Simulation summary

Task: estimate the PBE0-D3(BJ) result for the gas-phase reaction GeH3(NHMe) → GeH4 + HN=CH2 (remark: not checked against measurements).
Answer: single-step enthalpy barrier at 298 K 335.0 kJ mol⁻¹ and entropy of activation at 298 K and 1 bar (one step) -9 J/(mol K)

Task: estimate the r²SCAN result for the Σ5 (001) twist grain boundary in fcc Cu (remark: this method missed its lab check).
Answer: interfacial energy of the grain boundary 0.824 J/m² and ΔV/A 0.30 Å

Task: estimate the r²SCAN+rVV10 result for CH3CH2OH on clean Ti(0001) (coverage 0.84 per nm², intact) (remark: this method missed its lab check; the slab's magnetism is unchecked; the slab's magnetism is probably much exaggerated; at best metastable, as a reacted form is lower in r2SCAN+rVV10).
Answer: E_slab+ads − E_slab − E_ads,free -0.92 eV

Task: estimate the r²SCAN result for a Ti dopant on a Ta site (TiTa) in tantalum heminitride (space group P-31m) (rich limits set by the pure elements or spontaneous vacancies, ignoring other compounds) (remark: not checked against measurements).
Answer: solution energy of Ti under Ta-rich conditions, relative to bulk Ti -0.93 eV and solution energy of Ti under N-rich conditions, relative to bulk Ti -2.47 eV

Q: What does r²SCAN give for a Ga atom (neighbours O at 1.80, 1.83, 1.89 and 1.91 Å; nearest metal Zn at 3.04 Å; 2.96 Å from the defect) at interstitial H (charge 0; as H on metal; nearest metals In at 1.8 Å, Ga at 3.0 Å, Ga at 3.6 Å, Zn at 3.6 Å and Zn at 4.3 Å) in amorphous InGaZnO4 of low density (4.75 g/cm³) (remark: a learned potential made the glass; the structure isn't a minimum in HSE06; this form is never the stable one in HSE06)?
A: The s-projected atomic spin population (PAW sphere) is -0.002 electrons, the p spin population ρ_p inside the atom's PAW sphere is -0.002 electrons and the d spin density integrated over the atom's PAW sphere is 0.001 electrons.

Q: What does r²SCAN give for TiN(001)/m-ZrO2(010)/TiN(001) stack with 5.5 excess O nm⁻² and an interstitial O (2.5 Å from the electrode's outer plane at interface 1, 9.2×10¹³ per cm²) (remark: one site in one model)?
A: The change in the electrode's Bader electron count caused by the defect is -0.90, the minimum bond length at the O atom (O–Ti bond) is 1.75 Å and the net atomic charge of O from Bader analysis is -1.12 e.

Task: estimate the HSE06-D3(BJ)//r²SCAN+rVV10 result for the reaction SiH3(g) + H* → SiH4(g) (abstraction by a radical) at a surface Si atom on H-covered 4H-SiC(0001) (0.98 nm² cell) (remark: not checked against measurements).
Answer: adsorption energy of the reactant before it reacts (negative values mean binding) -0.24 eV, net reaction energy including product desorption, from separated reactants to separated products -0.04 eV, pre-desorption reaction energy, from separated reactants to adsorbed products -0.23 eV and desorption energy E_des (gaseous product) 0.19 eV

Task: estimate the r²SCAN result for a Re dopant on a Ti site (ReTi) in titanium disilicide (space group Fddd) (with a the shortest axis and c the longest).
Answer: defect relaxation volume (192-site supercell) -5.8 Å^3, d_min(defect–Si) 2.54 Å and Bader charge of the Re defect atom -0.60 e

Q: What does HSE06 ΔSCF on r²SCAN+rVV10 geometries give for a surface Si atom (bonded to 3 Si, and to C of the adsorbate; 0.4 Å below the adsorbate-free surface's top heavy atom; one of 2 alike) beside intact adsorbed CH2 on Si(100)-p(2×2) (clean, buckled dimers) (coverage 0.85 per nm²)?
A: The Si 2p3/2 binding energy (referenced to the vacuum level of the adsorbate-free surface, calibrated to one measured line) is 104.10 eV and the Si 2p3/2 binding energy shift relative to the substrate peak is -0.19 eV.

Task: estimate the ωB97M-V//r²SCAN+rVV10 result for WF6 on pristine cubic (bixbyite) In2O3(111) (coverage 0.56 per nm², intact) (remark: not checked against measurements; at best metastable, as a reacted form is lower in r2SCAN+rVV10).
Answer: E_slab+ads − E_slab − E_ads,free -2.13 eV

Q: What does RPBE//rev-vdW-DF2 give for the reaction Co(iPr-amd)2* → Co(CH3CH(CH3)NC(CH2)NCH(CH3)CH3)(iPr-amd)* + H* on Si-terminated CoSi2(111) precovered with 5.4 Cl per nm² (1.49 nm² cell, iPr-amd: N,N'-diisopropylacetamidinate) (remark: the clean surface was searched harder than the layer; may be bound too weakly, as this method favours another spin; it binds differently on the clean surface)?
A: The transition-state energy relative to that on the clean surface, both referenced to the gas phase is -0.32 eV.

Q: What does r²SCAN+rVV10 give for Lu-doped wurtzite GaN with Lu on 8.33% of cation sites ((0001) film at -2% biaxial strain, one quasi-random Ga44Lu4N48 cell, uniform polarization reversal through the layered hexagonal structure) (remark: this method missed its lab check; real films switch at far lower fields)?
A: The ideal coercive field from the steepest point of the switching energy profile, forward is 50.3 MV/cm and the intrinsic E_c from the steepest slope of the path (backward) is 51.5 MV/cm.

Q: What does B2GP-PLYP-D3(BJ)//ωB97X-D3(BJ) give for the gas-phase dissociation ZnH(NEtMe) → ZnH + NEtMe (remark: not checked against measurements)?
A: The BDE(0 K) is 3.04 eV.

Q: What does rev-vdW-DF2 give for the reaction SiBr3I* → SiBr2I* + Br* on Si-terminated TiSi(210) (axes b < c < a) (remark: not checked against measurements)?
A: The energy of reaction with all species adsorbed separately is -2.00 eV.

Q: What does PBEsol give for Gd-doped wurtzite Al0.83Sc0.17N with Gd on 2.08% of cation sites (stress-free, one quasi-random Al39Sc8GdN48 cell, single domain) (remark: not checked against measurements)?
A: The e33 is 2.02 C/m², the e31 is -0.69 C/m², the e15 is -0.33 C/m² and the effective thin-film piezoelectric coefficient e31,f is -1.67 C/m².

Task: estimate the TASK on r²SCAN geometries result for heavily antimony-doped 4H-SiC (P6_3mc) with 0.781% silicon-site substitution (3.8×10²⁰ cm⁻³) (periodic array of neutral dopants, site beside 4 C (hexagonal), at the undoped r2SCAN lattice, site symmetry 3m, no spin-orbit coupling) (remark: not checked against measurements; another form is close in energy, and other methods may prefer it).
Answer: electron–dopant coupling strength (RMS matrix element × cell volume, Δk = 1.18 Å⁻¹, 0.00 eV from the CB edge) 3 eV Å³

Task: estimate the RPBE//rev-vdW-DF2 result for cyclo[C(CH2CH3)CH2CH2CHCH] adsorbed on Al/Co-terminated CoAl(110) (remark: the same calculation in rev-vdW-DF2 missed its lab check).
Answer: formation energy relative to CH4(g) and H2(g) 7.53 eV

Task: estimate the HISS result for near-interfacial V_O defect with one H atom added, a-Al2O3 on a-InGaZnO4 (6.6 Å into the amorphous InGaZnO4 from interface 2) (remark: one site in one model; a lower structure may be missing; the passivant doesn't stay bonded at the defect; includes a wider rearrangement of the stack; not checked against measurements).
Answer: passivation reaction energy referenced to H2 molecules, with the Fermi level at mid-gap of amorphous InGaZnO4 (negative = exothermic) -2.22 eV

Q: What does rev-vdW-DF2 give for the surface reaction CH2CH_ads → CH2C_ads + H_ads on single-crystal Ru(10-11) (remark: this method missed its lab check)?
A: The forward activation barrier from the adsorbed reactant is 0.16 eV.

Q: What does r²SCAN+rVV10 give for a free-standing (112) film of 8 cation layers cut from tetragonal (P42/nmc) ZrO2 (indexed on a 3.6 × 3.6 × 5.2 Å cell, in-plane lattice relaxed, with areas as cut, bare) (remark: this method missed its lab check; the film left that phase as it relaxed, and what it became depends on the search)?
A: The relative change in interlayer spacing from the bulk value for cation layers 1 and 2 (layer 1 at the surface, mean of the two faces) is -11.7 %, the relative change in interlayer spacing from the bulk value for cation layers 2 and 3 (layer 1 at the surface, mean of the two faces) is 9.3 %, the relative change in interlayer spacing from the bulk value for cation layers 3 and 4 (layer 1 at the surface, mean of the two faces) is 9.1 % and the relative change in interlayer spacing from the bulk value for cation layers 4 and 5 (layer 1 at the surface, mean of the two faces) is 4.7 %.

Task: estimate the rev-vdW-DF2 on r²SCAN+rVV10 geometries result for one CO molecule in hydrogenated amorphous silicon carbonitride (a-SiCN:H, 39 at.% H, Si36N22C28H54 cell) (at one cell's lowest site, centred 2.22 Å from the nearest atom of the undisturbed glass, closest contact O to H 2.52 Å) (remark: not checked against measurements; the glass is a bond-switching model; for the intact gas, which may also react with the glass).
Answer: energy of solution from the gas phase (negative if energetically favourable) -0.18 eV

Task: estimate the rev-vdW-DF2//r²SCAN+rVV10 result for Ge2H6 adsorbed on amorphous SiO2 with 4.1 OH per nm² (1.45 nm² cell) (remark: not checked against measurements; one patch of a glass that a learned potential made; the slab has a lower form).
Answer: non-dissociative adsorption energy (negative if bound) -0.52 eV

Q: What does ωB97M-V/SMD//B3LYP-D4 give for the transition state in the aqueous cleavage of the Si-H bond of SiH(SiH3)2-H (a cluster model of silicon) by acid hydrolysis with H3O⁺ (3 further explicit waters, etchant at 1 mol/L, direct path with no adduct; at this point: Si-O forms, Si-H breaks and 2 H transfers)?
A: The Si(central)–H(leaving) Wiberg index is 0.38, the IAO partial charge of the central Si is 0.41 e, the IAO-derived partial atomic charge on the H being displaced is -0.19 e and the WBI(Si–O, forming) is 0.33.

Task: estimate the scalar-relativistic MP2 result for a single gas-phase pair of neutral Si and Kr atoms (lowest electronic state found, head-on collision, by centre-of-mass energy) (remark: not checked against measurements).
Answer: internuclear separation at closest approach for E = 1000 eV 0.509 Å and internuclear separation at closest approach for E = 3000 eV 0.3319 Å

Task: estimate the r²SCAN result for a regular O atom near the interface of amorphous HfO2 on amorphous InGaZn4O7 (0.9 Å into the amorphous InGaZn4O7 from interface 2, total charge +1, reaction: O-H → H on another O, sought towards the channel's middle) (remark: one path at one site in one model; only H's modes are counted, with one too many at the saddle; not checked against measurements).
Answer: zero-point energy correction to the forward activation energy, with hydrogen 0.010 eV, zero-point energy correction to the forward activation energy, with deuterium 0.007 eV, ΔZPE of the reverse barrier with hydrogen 0.001 eV, zero-point vibrational energy correction to the reverse activation barrier, deuterium isotope 0.001 eV, change in reaction energy due to zero-point energy, for hydrogen 0.009 eV and ΔE_ZPE (reaction, D) 0.007 eV

Task: estimate the r²SCAN+rVV10 result for SiH2Cl2 adsorbed on bare GaAs(110) (coverage 0.74 per nm², intact) (remark: this method missed its lab check; at best metastable, as a reacted form is lower in r2SCAN+rVV10).
Answer: E_slab+ads − E_slab − E_ads,free -0.51 eV

Task: estimate the scalar-relativistic MP2 result for a single gas-phase pair of neutral Y and Sb atoms (lowest electronic state found, relative to the separate atoms) (remark: not checked against measurements).
Answer: interaction energy ΔE_int at 0.9 Å 373.2 eV, interaction energy ΔE_int at 1 Å 243.0 eV, interaction energy ΔE_int at 1.1 Å 163.3 eV, interaction energy ΔE_int at 1.2 Å 111.6 eV, interaction energy ΔE_int at 1.3 Å 76.73 eV and interaction energy ΔE_int at 1.4 Å 52.46 eV

Task: estimate the HSE06 result for Ca on Al's site in wurtzite AlN (space group P63mc) (net spin 2 μB at charge +1 and 1 μB at charge 0) (remark: the carrier changes its orbital on the way; from an extrapolated curve; such barriers missed their lab check, and real ones can be far lower).
Answer: classical thermal barrier for hole capture from the 1D configuration-coordinate model, starting charge state 0 0.02 eV

Task: estimate the PBEsol result for Mn-doped tetragonal (P42/nmc) ZrO2 with Mn on 9.38% of cation sites and compensating vacancies on 4.69% of O sites (stress-free, one quasi-random Zr29Mn3O61 cell) (remark: the same calculation in r2SCAN+rVV10 missed its lab check; an electronic state is unsure).
Answer: mean strain-clamped static permittivity, electronic plus ionic 44.3, smallest eigenvalue of the static ε_r tensor at zero strain change 24.6, intermediate principal static dielectric constant at constant strain 47.5 and largest eigenvalue of the static dielectric tensor at fixed strain 60.8

Task: estimate the transition-state theory on HSE06-D3(BJ)//r²SCAN+rVV10 result for the reaction N-H* + MoF6 → N-MoF5* + HF at a full inhibitor layer of acetic acid (bound by AcOH + NH2* → C2H3O2* + NH3; 4.3 per nm²) on a-Si3N4 with an areal density of 4.3 per nm² for NH2 and 4.3 per nm² for NH (1.16 nm² cell, gas at 10 Pa) (remark: not checked against measurements; its edge-sharing tetrahedra may be unusually reactive; one patch of a glass that a learned potential made; the slab has a lower form; with estimated vibrations).
Answer: log10(k_rev/s⁻¹) at 400 °C 1.5 and base-10 logarithm of the reactive sticking coefficient, 400 °C -9.4

Task: estimate the scalar-relativistic r²SCAN result for an isolated pair of neutral He and Re atoms (lowest electronic state found, positive if the Re end is positive).
Answer: dipole at 0.1 Å internuclear separation 0.12 D, dipole at 0.125 Å internuclear separation 0.12 D, dipole at 0.15 Å internuclear separation 0.14 D, dipole at 0.2 Å internuclear separation -0.05 D, dipole at 0.25 Å internuclear separation -0.01 D and dipole at 0.3 Å internuclear separation 0.05 D

Q: What does a mean-field microkinetic model on RPBE//rev-vdW-DF2 (worse than guessing on published processes) give for thermal ALD of Rh on Rh(111) from Rh(MeCp)(chd), then NH3 (doses: 10 Pa for 2 s then 100 Pa for 10 s, with 5 s purges, chd: 1,3-cyclohexadiene) (remark: this model missed its lab check; the model has no sink for the precursor's carbon, so any that stays limits growth; no growth of Rh; that may be false, as this functional puts deposition too far uphill)?
A: The net Rh GPC at 100 °C is 0.00 atoms/nm², the net Rh GPC at 200 °C is 0.00 atoms/nm², the net Rh GPC at 300 °C is 0.00 atoms/nm² and the net Rh GPC at 400 °C is 0.00 atoms/nm².